formula, space group, case, functional, volume [Å^3/atom]
HfNbTi2O8, Pmmm, (100) plane strained biaxially by -2%, GGA-PBE, 11.3